First-principles data

| Compound | Symmetry | System | Method | Work function Φ [eV] |
|---|---|---|---|---|
| cubic Ba2PtHg | Fm-3m | (311) surface | r²SCAN | 2.29 |
| hexagonal CsY2Te3 | P-6m2 | (0001) surface | PBE | 1.54 |
| LaPaIr2 | Pmmn | (001) surface | r²SCAN | 2.29 |
| orthorhombic LaIr | Cmcm | (111) surface | r2SCAN+rVV10 | 3.52 |
| tetragonal BaCuSb | P4/nmm | (001) surface | r²SCAN | 1.97 |
| cubic ThRu | Pm-3m | (210) surface | PBE | 2.87 |
| AcAlSi | P-6m2 | (11-20) surface | r²SCAN | 3.64 |
| monoclinic Hf2Te | C2/m | (001) surface | r2SCAN+rVV10 | 3.42 |
| orthorhombic SrNiGe | Pnma | (100) surface, no spin | r²SCAN | 3.03 |
| hexagonal AcNi2 | P6/mmm | (10-11) surface, no spin | PBE | 3.12 |
| Zr3V2As3 | P4/nmm | (001) surface | r2SCAN+rVV10 | 4.56 |
| LiPdZn | Cmmm | (130) surface | r²SCAN | 3.39 |
| tetragonal BaPt2Al2 | I4/mmm | (103) surface | r²SCAN | 3.28 |
| orthorhombic CaAg | Cmcm | (150) surface | r²SCAN | 2.96 |
| ScTe | Fm-3m | (100) surface | r2SCAN+rVV10 | 3.52 |
| MgPt2Au | P4/nmm | (001) surface | r²SCAN | 5.32 |
| L12 NiPt3 | Pm-3m | (111) surface | PBE | 5.48 |
| tetragonal SrNi2Ge2 | I4/mmm | (112) surface, no spin | r²SCAN | 3.70 |
| FeSi-type OsSi | P213 | (210) surface | r²SCAN | 4.91 |
| HfZr2 | C2/m | (001) surface | r²SCAN | 3.18 |
| Th3S2 | I4/mmm | (001) surface | PBE | 2.86 |
| tetragonal BaPtZn | P4/nmm | (001) surface | r²SCAN | 1.96 |
| orthorhombic BaTh2Pt3 | Cmcm | (010) surface | PBE | 2.12 |
| rhombohedral Cs2Pd3Bi | R-3m | (10-11) surface | r²SCAN | 1.65 |